compound  symmetry  system  theory  remark  result
o-ZrO2 (Pca2_1) anion-doped with S on 3.12% of the anion sublattice  -  Zr32O62S2 cell relaxed to zero stress, spatially uniform P reversal passing through the tetragonal configuration  HSE06 on r2SCAN+rVV10 geometries  the tetragonal structure is distorted  calculated band gap (at the transition state) 3.51 eV
α-Al2O3  -  Y dopant on an Al site adjacent to a Ga dopant on an Al site, charge -1, spin 1/2, about C1 symmetry, nucleus: Ga with 4 O at 1.88 to 2.23 Å, part of the defect and with the most spin  HSE06  this charge is never the stable one  net spin on the atom (in its Voronoi cell) 0.414 electrons; net s spin on the atom (in its PAW sphere) 0.340 electrons; net p spin on the atom (in its PAW sphere) 0.061 electrons; net d spin on the atom (in its PAW sphere) 0.002 electrons
metal–ferroelectric–metal stack (P4mm PbTiO3 (001) film, IrO2 (110) electrodes with O termination, short-circuited)  -  11 cation planes thick, ending in TiO2, rutile IrO2 strained to fit the film, abrupt single-domain model  LDA on r2SCAN+rVV10 geometries  the same calculation in HSE06 missed its lab check; an electrode reconstructed; a band edge is near the Fermi level in r2SCAN+rVV10, so carriers may spill into the film  electron barrier (interface that the polarization points away from) 1.37 eV; electron barrier (interface that the polarization points toward) 0.93 eV; hole barrier (interface that the polarization points away from) 0.23 eV; hole barrier (interface that the polarization points toward) 0.67 eV
gaseous TaOCl3  -  name: trichlorooxotantalum  binary-encounter-Bethe (BEB) theory on Hartree-Fock orbitals with an ωB97M-V threshold  not checked against measurements  electron-impact ionization rate coefficient (Maxwellian electrons, kT = 2 eV) 1.3e-16 m³/s; electron-impact ionization rate coefficient (Maxwellian electrons, kT = 3 eV) 1.5e-15 m³/s
bare AlN(10-10)  -  B atom (bonded to 3 F, and to N of the surface) of intact adsorbed BF3, coverage 1.08 per nm²  PBEsol ΔSCF on r2SCAN+rVV10 geometries  not checked against measurements; at best metastable, as a reacted form is lower; a bond of the surface opens  core-level B 1s binding-energy shift (relative to B bonded to 3 F in gaseous BF3) -3.60 eV
B diffusion along the Σ11 (113)[1-10] symmetric tilt grain boundary in bcc W  -  -  PBEsol  the same calculation in r2SCAN missed its lab check  energy of the substitutional B above the most stable state of B there 1.96 eV; energy of the interstitial B above the most stable state of B there 0.00 eV
amorphous In-Zn oxide (In:Zn = 1:5)  -  Zn atom (bonded to 4 O at 1.96 to 1.99 Å), defect-free, quenched sample 5  r2SCAN with semicore states  such values missed their lab check; a learned potential made the glass  quadrupole coupling C_Q of ⁶⁷Zn 26.6 MHz
OH-terminated amorphous InGaZnO4 (6.9 OH nm⁻²)  -  band of the symmetric Mo-O stretch of O bonded to Mo (one mode per cell) at the reacting site before the step O-MoO2Cl* + H2O → O-MoO2(OH)* + HCl (earlier: MoO2Cl2 binds at O-H and loses Cl as HCl), cell covering 1.2 square nanometres  PBEsol  not checked against measurements; one small patch, and a learned potential made the glass  infrared intensity (per cell, field normal to the surface) 37 km/mol
zinc-blende SiGe  -  Si vacancy adjacent to a C dopant on a Si site, an ordered alloy, charge -1, Cs symmetry, local vibrational mode: the 3rd highest of 3  r²SCAN  the ground state's spin is unsure; the cell may be too small  share of the mode's kinetic energy (on the defect's C) 0.92; share of the mode's kinetic energy (on a Ge 2.11 Å from the defect's C) 0.03; angle of the motion from a ⟨111⟩ direction (for the defect's C) 8 degrees
monoclinic HfO2  -  Ta in an interstitial position, ground-state structure at each charge state q  HSE06  not checked against measurements  transition level above valence band (+1/0) 4.63 eV; pressure coefficient of the transition level's height above the valence band (+1/0) -5 meV/GPa; pressure coefficient of the transition level's depth below the conduction band (+1/0) 5 meV/GPa
Br-modified Ge(100) (6.3 Br atoms/nm² added to the clean p(2×2) buckled-dimer surface)  -  recoil ejection of Br from the surface, one trajectory with 3.941 eV imparted along the outward normal to the topmost atom, Br, held to the surface by 1 Br-Ge bond, 1.28 nm² surface cell at 0 K  r2SCAN molecular dynamics  -  kinetic energy of the Br along the normal (at 17.28 fs) 3.19 eV; kinetic energy of the Br along the normal (at 38.39 fs) 2.12 eV; kinetic energy of the Br along the normal (at 64.73 fs) 1.26 eV; kinetic energy of the Br along the normal (at 98.61 fs) 0.74 eV; kinetic energy of the Br along the normal (at 134.61 fs) 0.54 eV
SiC  F-43m  O on C's site at the Si core of the 90° Shockley partial, Burgers vector 1/6⟨112⟩, line along ⟨110⟩, glide plane (111), core structure: glide set, with the double-period reconstruction, one defect per 12.3 Å of line  r²SCAN  -  distance from O to its nearest atom (in the bulk, charge +2) 2.00 Å; Löwdin charge of O (in the bulk, charge +2) -0.68 e